Calculated properties

formula	symmetry	method	relative energy vs. P2/c ordering [meV atom⁻¹]
indium orthotantalate (InTaO4)	C2, #5	HSE06	43.67
MoPtO4	P21212, #18	PET-MAD-S 1.6 (machine-learned potential)	40.18